Calculated properties

According to CCSD(T)//ωB97X-D3(BJ), the electron-impact fragmentation of SiF2(OH) gas into the cation SiF(OH)⁺ and the atomic anion F⁻ (remark: not checked against measurements) has a thermochemical onset at 0 K of 11.07 eV.
At the ωB97M-V//ωB97X-D3(BJ) level, the gas-phase dissociative ionization e⁻ + Mo(C6H6)(CO) → Mo(C6H6) + CO⁺ + 2 e⁻ (remark: not checked against measurements) shows a thermochemical onset at 0 K of 16.01 eV.
At the r2SCAN-D4//ωB97X-D3(BJ) level, the gas-phase dissociative electron attachment e⁻ + SiMe3(NC4H8) → SiMe2(NC4H8) + CH3⁻ (ligand: pyrrolidino) (remark: not checked against measurements) shows a thermochemical onset at 0 K of 3.66 eV.
At the r2SCAN-D4//ωB97X-D3(BJ) level, the gas-phase dissociative ionization e⁻ + n-C6H14 → nBu + C2H5⁺ + 2 e⁻ (parent molecule: hexane) shows a thermochemical onset at 0 K of 11.59 eV.
According to r2SCAN-D4//ωB97X-D3(BJ), the gas-phase electron-impact dissociative ionization e + SiH(CF3) → SiH⁺ + CF3 + 2e (remark: not checked against measurements) has a thermochemical onset at 0 K of 10.98 eV.
At the CCSD(T)//ωB97X-D3(BJ) level, the gas-phase dissociative ionization e⁻ + GaMe(PH3) → GaMe⁺ + PH3 + 2 e⁻ (remark: not checked against measurements) shows a thermochemical onset at 0 K of 7.98 eV.
At the ωB97M-V//ωB97X-D3(BJ) level, the gas-phase DI channel e⁻ + TiCl(NH3) → 2e⁻ + Ti(NH3)⁺ + Cl (remark: not checked against measurements; a ground state's spin is unsure) shows a thermochemical onset at 0 K of 10.01 eV.
According to r2SCAN-D4//ωB97X-D3(BJ), the process e⁻ + W(CO)4(NH3) → W(CO)3(NH3)⁻ + CO (DEA, gas phase) (remark: not checked against measurements) has a thermochemical onset at 0 K of 0.94 eV.
At the B2GP-PLYP-D3(BJ)//ωB97X-D3(BJ) level, the electron-induced dipolar dissociation of gaseous TaCl4(OSiH3) into TaCl4⁺ and SiH3O⁻ (remark: not checked against measurements) shows a thermochemical onset at 0 K of 8.77 eV.
According to PBE0-D3(BJ)//ωB97X-D3(BJ), the gas-phase ion-pair formation e⁻ + BMe2(NMe2) → BMe2⁺ + NMe2⁻ + e⁻ (remark: not checked against measurements) has a thermochemical onset at 0 K of 10.76 eV.
According to PBE0-D3(BJ)//ωB97X-D3(BJ), the process e⁻ + YH2(OH) → YH2⁻ + OH (DEA, gas phase) (remark: not checked against measurements) has a thermochemical onset at 0 K of 4.66 eV.
At the ωB97M-V//ωB97X-D3(BJ) level, the gas-phase dissociative electron attachment e⁻ + RuF2Cl2 → RuFCl2⁻ + F (remark: not checked against measurements; a ground state's spin is unsure) shows a thermochemical onset at 0 K of -0.50 eV.
At the ωB97M-V//ωB97X-D3(BJ) level, the gas-phase dissociative ionization e⁻ + Zr(NMe2)(OH)3 → Zr(OH)3⁺ + NMe2 + 2 e⁻ (remark: not checked against measurements) shows a thermochemical onset at 0 K of 9.97 eV.
According to ωB97M-V//ωB97X-D3(BJ), the H2O⁺ + InH3 + 2e⁻ fragmentation channel of gas-phase InH3(OH2) under electron impact (remark: not checked against measurements) has a thermochemical onset at 0 K of 12.91 eV.
According to CCSD(T)//ωB97X-D3(BJ), the gas-phase electron-impact dissociative ionization NbO2Br + e⁻ → O⁺ + NbOBr + 2e⁻ (remark: not checked against measurements; a large triples correction) has a thermochemical onset at 0 K of 20.37 eV.
At the r2SCAN-D4//ωB97X-D3(BJ) level, the gas-phase dissociative electron attachment e⁻ + ZnMeI → ZnI⁻ + CH3 (remark: not checked against measurements) shows a thermochemical onset at 0 K of 0.65 eV.
According to B2GP-PLYP-D3(BJ)//ωB97X-D3(BJ), the gas-phase dissociative ionization e⁻ + YCl3(NHMe2) → YCl2(NHMe2) + Cl⁺ + 2 e⁻ (remark: not checked against measurements) has a thermochemical onset at 0 K of 18.65 eV.
At the B2GP-PLYP-D3(BJ)//ωB97X-D3(BJ) level, the electron-impact fragmentation of AuBr2 gas into the cation AuBr⁺ and the atomic anion Br⁻ (remark: not checked against measurements) shows a thermochemical onset at 0 K of 8.77 eV.
According to r2SCAN-D4//ωB97X-D3(BJ), the gas-phase dissociative electron attachment e⁻ + GaMe2(OSiH3) → GaMe2⁻ + SiH3O (remark: not checked against measurements) has a thermochemical onset at 0 K of 3.83 eV.
At the ωB97M-V//ωB97X-D3(BJ) level, the gas-phase ion-pair formation e⁻ + Si(NMe2)3(OiPr) → Si(NMe2)3⁺ + OiPr⁻ + e⁻ (remark: not checked against measurements) shows a thermochemical onset at 0 K of 8.41 eV.
At the PBE0-D3(BJ)//ωB97X-D3(BJ) level, the gas-phase ion-pair formation e⁻ + GeCl3(StBu) → GeCl2(StBu)⁺ + Cl⁻ + e⁻ (remark: not checked against measurements) shows a thermochemical onset at 0 K of 7.54 eV.
According to PBE0-D3(BJ)//ωB97X-D3(BJ), the gas-phase dissociative electron attachment e⁻ + ZrCl3(OMe) → ZrCl2(OMe) + Cl⁻ (remark: not checked against measurements) has a thermochemical onset at 0 K of 1.44 eV.
At the CCSD(T)//ωB97X-D3(BJ) level, SiHBr2⁻ formation by electron attachment to gas-phase SiHBr2I with loss of a neutral iodine atom (remark: not checked against measurements) shows a thermochemical onset at 0 K of 0.45 eV.
According to CCSD(T)//ωB97X-D3(BJ), the gas-phase dissociative electron attachment e⁻ + ZnMe(OMe) → ZnMe⁻ + OCH3 (remark: not checked against measurements) has a thermochemical onset at 0 K of 3.04 eV.